DFT results

When Ba4CoCuAg2N2 (space group I4/mmm) is calculated with HSE06 (remark: without LO-TO splitting), the maximum zone-center phonon frequency (no LO-TO splitting) is 773 cm-1.

When TaNiSi (space group F-43m) (at 5 GPa) is calculated with HSE06 (remark: without LO-TO splitting), the maximum zone-center phonon frequency (no LO-TO splitting) is 326 cm-1.

When Au2Pt (space group Immm) (with the lattice vectors of Rh2Pt) is calculated with r²SCAN (remark: without LO-TO splitting), the maximum zone-center phonon frequency (no LO-TO splitting) is 200 cm-1.

When Cd5STe4 (space group R3m) is calculated with Stillinger-Weber (force field) (remark: without LO-TO splitting), the maximum zone-center phonon frequency (no LO-TO splitting) is 330 cm-1.

We ran PBEsol on InAlN2 (space group R-3m) (under 3 GPa pressure) (remark: without LO-TO splitting) and found that its maximum zone-center phonon frequency (no LO-TO splitting) is 619 cm-1.

When YAlO3 (space group Imma) is calculated with vdW-DF3-opt1 (remark: without LO-TO splitting), the maximum zone-center phonon frequency (no LO-TO splitting) is 763 cm-1.

When LaIrRh (space group Imma) is calculated with HSE06 (remark: without LO-TO splitting), the maximum zone-center phonon frequency (no LO-TO splitting) is 220 cm-1.

When unstrained GaSe (γ, R3m) is measured, the highest zone-centre phonon is 307.4 cm⁻¹ (single crystal, 298 K, A1 mode, Raman scattering). When γ-GaSe (uniaxially strained by +1.6% along [11-20], zero transverse strain) is calculated with rVV10 (remark: without LO-TO splitting), the maximum zone-center phonon frequency (no LO-TO splitting) is 283 cm-1.